DFT results

We ran RPBE on r2SCAN+rVV10 geometries on a shorted capacitor of wurtzite Zn0.67Mg0.33O (0001) between Ta-ended TaN(111) electrodes (8 cation planes thick, ordered alloy with zigzag chains of the rarer cation, rock-salt TaN strained to fit the film, single domain) (remark: the same calculation in HSE06 missed its lab check; an interface reacted; carriers spilled into the film in r2SCAN+rVV10, so barriers and fields reflect a pinned band edge, not the interface) and found that its electron Schottky barrier height with polarization pointing away from the interface is -0.08 eV, its n-type Schottky barrier with polarisation pointing towards the interface is -0.50 eV, its hole SBH at the interface on the tail side of the polarization vector is 1.91 eV and its hole Schottky barrier height with polarization pointing toward the interface is 2.34 eV. We ran LAK + Landauer transport on the MnP-type NiSi(010) / 7 atomic planes of N-terminated rock-salt TiN(111) / MnP-type NiSi(010) junction (listed from the bottom up, matched at 4:15:4 surface cells, strained by up to 3.7%, each crystal's close-packed rows turned from the last one's by 5° then 5°) (remark: the same calculation in r2SCAN missed its lab check on sharp joins of pure metals; an idealized interface; may not be converged) and found that its specific resistance (resistance × area) is 4.98 fΩ m², its average probability of electron reflection is 73.6 % and its G/A (Landauer) is 0.1478 ×10¹⁵ S/m². We ran r2SCAN+rVV10//rev-vdW-DF2 on the reaction RhF6(g) + 2 (CH3)2NNH2(g) → Rh(s) + 2 CH3NCH2(g) + N2(g) + 6 HF(g) (remark: this method missed its lab check, putting depositions too far uphill) and found that its ΔE_rxn (electronic) is -5.84 eV, its reaction Gibbs energy at 200 °C with all gaseous species at partial pressures of 1 bar is -10.51 eV, its reaction Gibbs energy at 300 °C with all gaseous species at partial pressures of 1 bar is -11.39 eV and its reaction Gibbs energy at 400 °C with all gaseous species at partial pressures of 1 bar is -12.27 eV. When TiO2 in the rutile structure with Y on 2 of the Ti sites and 1 O site left vacant in 8 formula units (lowest-energy config. found, film: (110), biaxial strain: -2%, SG P1, axes: ideal rutile with a ≤ b, single domain, const. strain, T = 0 K) is calculated with r2SCAN+rVV10 with PBEsol's Born charges and ε∞ (remark: this method missed its lab check; a very soft mode makes the permittivity uncertain normal to the film; for one orientation of the dopants; the cell is polar, so this may be a frozen ferroelectric's response; undoped rutile TiO2 comes out much too soft), the minimum eigenvalue of the total (electronic + ionic) dielectric tensor is 14.5, the second-largest principal static dielectric constant is 37.5 and the highest principal value of the static permittivity tensor is 42.2. When the gas-phase dissociative ionization e⁻ + W(OMe) → W + OCH3⁺ (rearranged) + 2 e⁻ is calculated with PBE0-D3(BJ)//ωB97X-D3(BJ) (remark: not checked against measurements; includes a large, rough spin-orbit shift; a ground state's spin is unsure), the thermodynamic threshold energy at 0 K is 10.91 eV. When a Ta interstitial in cubic Y2O3 [Ia-3, #206] is calculated with HSE06 hybrid DFT (remark: a lower state may be missing; spin-orbit coupling matters here, and is left out; less sure for a partly filled d or f shell; the host's gap may be too narrow; this method missed its lab check), the (1−/0) thermodynamic transition level above the valence band edge is 5.10 eV and the (1−/0) thermodynamic transition level below the conduction band edge is 0.56 eV. We ran B3LYP-D4/C-PCM on the intermediate in the aqueous cleavage of the Si-O bond of SiH-O at a corner of the cage Si4O6, whose other corners bear H (a cluster model of hydrogen silsesquioxane) by HF with H3O⁺ (3 further explicit waters, etchant at 1 mol/L, its parts already together, associative path; at this point: adduct) and found that its length of the Si–O bond to the leaving group is 1.739 Å, its Si–F distance to the incoming group is 1.772 Å and its angle θ between the newly formed bond and the bond to the leaving group (LG) is 88 °. When the oxidative addition reaction [Rh(acac)] + SiH4 → [RhH(SiH3)(acac)] in the gas phase (acac: acetylacetonate) is calculated with ωB97X-D3(BJ) (remark: the bond is only partly broken in the product), the Rh Hirshfeld charge (product) is 0.16 e. We ran ωB97X-D3(BJ) on gaseous ScCl3(NHMe2) (name: trichloro(dimethylamine)scandium) and found that its central atom–ligand distance d(Sc–Cl) is 2.304 Å, its R_Sc–N is 2.226 Å, its smallest chlorine–scandium–chlorine angle is 117 °, its max. bond angle Cl-Sc-Cl is 119 °, its min ∠Cl-Sc-N is 98 ° and its θ_max(Cl–Sc–N) is 99 °. We ran LC-ωPBE-D3(BJ)/SMD//B3LYP-D4 on the aqueous reaction Si(CH3)3(OSi(OH)3) + H2O2 → Si(CH3)3(OOH) + Si(OH)4 (undissociated molecules at 1 mol/L in pure water, no explicit solvent) (remark: checked against only a few measurements) and found that its ΔG at 25 °C is 22.9 kJ/mol. We ran r2SCAN+rVV10 on the reaction AsH3(g) → AsH2* + H* (dissociative adsorption; AsH2 goes to the Ga atom and H to the Si atom) at the two atoms of one dimer (bare Si and bare Ga) on bare Si(001)-2×1 surface (periodic surface cell, 2.36 nm²) and found that its As–Ga distance for the bond formed in the reaction, in the product is 2.44 Å and its H–Si distance for the bond formed in the reaction, in the product is 1.49 Å. We ran r2SCAN+rVV10 on a 5-layer stack of MoS2 in AbA CaC AcA BaB AbA stacking (stacking order: bottom → top, anions: uppercase) (remark: not checked against measurements) and found that its conduction band edge at K with respect to the vacuum level above the slab is -4.387 eV, its share of the CBM partial charge density in layer 1 from the bottom is 0.00 %, its share of the CBM partial charge density in layer 2 from the bottom is 0.00 %, its share of the CBM partial charge density in layer 3 from the bottom is 0.00 %, its share of the CBM partial charge density in layer 4 from the bottom is 100 % and its share of the CBM partial charge density in layer 5 from the bottom is 0.00 %. When an In atom (with a share of the trapped electrons; neighbours O at 2.14, 2.18, 2.29 and 2.54 Å; nearest metal In at 2.86 Å; 1.94 Å from the defect) at an O vacancy (charge 0; the missing O was bonded to 3 In; nearest metals In at 1.9 Å, In at 2.1 Å, In at 2.4 Å, Ga at 3.3 Å and Ga at 3.6 Å) in low-density amorphous InGaZnO4 (4.75 g/cm³) is calculated with r2SCAN meta-GGA (remark: such values missed their lab check, which had only other elements; a learned potential made the glass), the ¹¹⁵In quadrupole coupling C_Q (eQV_zz/h) is -392 MHz and the asymmetry parameter η of the electric field gradient tensor is 0.63. When the reaction MoF6 → MoF6* (between the inhibitors) at a full inhibitor layer of bis(dimethylamino)dimethylsilane (bound by SiMe2(NMe2)2 → SiC4H12N* + C2H6N*; 1.1 per nm²), less one molecule per cell, on bare TiN(100) slab (at a gas pressure of 10 Pa, in a 1.78 nm² simulation cell) is calculated with transition-state theory on rev-vdW-DF2//r2SCAN+rVV10 (remark: not checked against measurements; a lower path may exist; from a constrained structure, not a true saddle; the top may be a constrained point on the way into the layer; with estimated vibrations), the log10(k/s⁻¹) from the adsorbed state at 400 °C is -9.1. We ran harmonic transition-state theory on rev-vdW-DF2 on cyclo[C(CH3)(O)CHCHCHCH](ads) → CH3C(O)CHCHCHCH(ads) on Ru(0001) (remark: this method missed its lab check on barriers) and found that its 200 °C forward rate constant, log10(k/s⁻¹) is 6.8, its 300 °C forward rate constant, log10(k/s⁻¹) is 7.9, its 400 °C forward rate constant, log10(k/s⁻¹) is 8.7 and its log₁₀ of the backward rate constant kb (s⁻¹) at 300 °C is 2.0. We ran rev-vdW-DF2 on Ta(NtBu)(NEtMe)3 adsorbed on bare Cu(111) (molecular adsorbate, areal density 0.67 nm⁻²) (remark: the same calculation in r2SCAN+rVV10 missed its lab check) and found that its energy of adsorption, negative when adsorption is favorable is -1.43 eV. When B-doped Si3Ge (P-4m2, 6.25% of Ge sites substituted, 7.5×10²⁰ cm⁻³) (ordered alloy supercell, periodic charge-neutral doping, pristine r2SCAN lattice constants, SOC not included) is calculated with HSE06 on r2SCAN geometries (remark: not checked against measurements), the hole Fermi energy (Ev − EF) with the acceptors replaced by host atoms and their holes compensated by jellium is 0.295 eV. When a surface Hf atom (bonded to 6 O, and to O of the adsorbate; 1.6 Å below the adsorbate-free surface's top heavy atom) beside the adsorbed product of the step O-Hf(NEtMe)3* + H2O → O-Hf(NEtMe)2(OH)* + HNEtMe (earlier: Hf(NEtMe)4 binds at O-H and loses NEtMe as HNEtMe) on hydroxylated m-HfO2(-111) with terminal and bridging OH coverages of 2.3 and 2.3 nm⁻² (coverage = 0.76/nm2) is calculated with HSE06 ΔSCF on r2SCAN+rVV10 geometries (remark: its lab check passed, but had no case like this; the product may have lower forms; less sure for a transition metal in a compound), the EB(Hf 4f7/2) − EB(substrate Hf 4f7/2) is 0.17 eV. When the CTB on (111) in ScAl3 [Pm-3m, #221] (ε∥ = +2% (biaxial, in-plane, tension positive)) is calculated with r2SCAN meta-GGA (remark: rough), the expansion normal to the fault plane is -0.06 Å. When P substituting for Al at the coincidence interface of Al-terminated θ-CuAl2(001) with two sheets of graphene (one solute atom per 1.08 nm², matched at 3:20 surface cells, rotated by 15°, graphene strained by 3.5% and -0.4%) is calculated with rev-vdW-DF2 (remark: not checked against measurements; an idealized interface, with no sites tried inside the graphene), the E_seg,min (from a substitutional site in bulk CuAl2, negative if bound) is -0.50 eV. We ran r2SCAN meta-GGA on Re on Zr's site at the I2 stacking fault on (0001) in Zr [P63/mmc] and found that its dNN(Re), site closest to fault plane is 2.901 Å, its shortest bond length of Re in the bulk-like region away from the fault is 2.791 Å and its ΔV_rel at a site remote from the fault plane is -9.8 Å3. When Be/Si co-substituted wurtzite AlN with cation-site fractions of 12.5% Be and 12.5% Si (cell relaxed to zero stress, single Al36Be6Si6N48 SQS, all units switched together via the layered hexagonal phase) is calculated with DFT-LDA (remark: not checked against measurements), the polarisation switching barrier is 232.5 meV per formula unit, the energy of the polarization-reversed state with respect to the starting state, for a fixed dopant arrangement is 0.8 meV per formula unit and the ½ΔP on switching, c-axis component is 141.2 μC cm⁻². We ran r2SCAN+rVV10//rev-vdW-DF2 on solid Ti(C16H34N2O2)(OiPr)2 (C16H34N2O2 has SMILES CN(CCN(C)CC([O-])C(C)(C)C)CC([O-])C(C)(C)C) (molecular crystal, space group P-1, 2 formula units per primitive cell) (remark: the same calculation in rev-vdW-DF2 missed its lab check on differences between like compounds) and found that its electronic energy change on sublimation (no vibrational terms) is 143.3 kJ/mol and its latent heat of sublimation at 298 K, estimated by subtracting 2RT from the static energy is 138.3 kJ/mol. When a surface Al atom (bonded to 3 O, and to C of the adsorbate; 0.7 Å above the adsorbate-free surface's top heavy atom) beside reacted SiMe3(OH) (split into C2H7OSi (on Al and O) and CH3 (on Al)) on bare α-Al2O3(0001) (coverage 0.73 per nm²) is calculated with PBEsol ΔSCF on r2SCAN+rVV10 geometries (remark: its lab check passed, but had no case like this; its calibration, in a metal, may not carry over; other products may be lower), the Al 2p3/2 binding energy (referenced to the vacuum level of the adsorbate-free surface, calibrated to one measured line) is 77.93 eV.